## BaTiP2 in R-3m
r2SCAN meta-GGA results
shear modulus G: 41 GPa
Young's modulus (Y): 105 GPa

## Zr3Ru4Bi in R-3m, (0001) surface plane
r2SCAN+rVV10 results
WF: 4.3 eV

## Rb3MgRh3Sn3O14 in P1
HSE06 hybrid DFT results
theoretical band gap: 1.0 eV

## GaAl2BO6 in Pnma, (101) surface plane
r2SCAN meta-GGA results
ionisation energy: 7.2 eV

## Cs2NaGaAs2 in Ibam, (010) surface plane
HSE06, as a correction to r2SCAN+rVV10 results
HSE06 ionisation potential (IP): 1.85 eV
HSE06 electron affinity of the most stable surface: -0.10 eV

## Bi2Nb3S6 in P63/mcm
HSE06 with spin-orbit coupling results
theoretical band gap: 0.0 eV

## ZnSiN2 in Pca21, (010) surface plane
r2SCAN meta-GGA results
E_surf: 2.2 J/m2

## KNa3Ga4Te8 in P21
r2SCAN meta-GGA results
enthalpy of formation: -0.7 eV/atom

## NbNiSn in F-43m
r2SCAN meta-GGA results
volume per atom: 18 Å3/atom

## Lu2Zr3S9 in R-3m
r2SCAN meta-GGA results
clamped-ion permittivity ε∞ computed with the r2SCAN functional: 7.02

## CaMgS2 in R-3m
an estimate of Ce³⁺'s light (r2SCAN+U ΔSCF and a learned potential's force constants, scaled to measurement) results
estimated photon energy of 5d → 4f emission from trivalent cerium: 2.53 eV

## ScGaO3 in P63/mmc, (10-10) surface plane
r2SCAN meta-GGA results
E_surf: 1.3 J/m2

## BaHf8C2N8 in P2/m
r2SCAN meta-GGA results
magnetic moment: 0.0 μB per atom

## CuZn7Ge8N16 in P1
r2SCAN meta-GGA results
remark: the magnetic order is undecided
max. atomic moment: 0.55 μB
volume magnetization μ0M: 0.03 T
energetic preference for ferromagnetism over the lowest-lying alternative ordering: 0.0 meV per magnetic atom

## K2SbOF5 in Cm, (20-1) surface plane
r2SCAN+rVV10 results
E_surf: 0.3 J/m2

## LaRuOsSi2 in I-4m2
DFT (PBEsol) results
bulk elastic modulus: 144 GPa

## BaRuP2O7 in P21/c
r2SCAN+rVV10 results
mass density: 4.69 g/cm^3
energy relative to the most stable decomposition products: 114 meV per atom
E_coh per atom: 5.60 eV/atom

## Cs2TaNbN4 in I-4, (301) surface
r2SCAN meta-GGA results
remark: may be polar
E_surf: 1.4 J/m2

## CsInO2 in R-3m
r2SCAN meta-GGA results
mass density: 6.84 g/cm^3
energy relative to the most stable decomposition products: 46 meV per atom
E_coh per atom: 3.82 eV/atom

## CaScAl3O7 in P21/c
HSE06 with spin-orbit coupling where it matters, over all directions results
me*: 0.52 m₀

## TiMoCo2Si2 in Pmn21
r2SCAN+rVV10 results
enthalpy of formation: -0.6 eV/atom

## SnTaS2 in R-3m
r2SCAN+rVV10 results
mass density: 7.21 g/cm^3
energy relative to the most stable decomposition products: 62 meV per atom
E_coh per atom: 5.40 eV/atom
density of states at the Fermi level: 0.41 per eV per atom
measured: SnTaS2 (P63/mmc): density 7.31 g/cm³ (density from cell, neutron powder diffraction)

## Ba4SrH4(CN2)3 in P4/mbm
an estimate of Ce³⁺'s light (r2SCAN+U ΔSCF and a learned potential's force constants) results
predicted Stokes shift ΔS of the Ce³⁺ activator: 0.53 eV
estimated FWHM of each of the two Ce³⁺ emission bands at room temperature: 379 meV

## Sc2Si2O7 in P43212, (101) surface plane
r2SCAN meta-GGA results
E_surf: 1.2 J/m2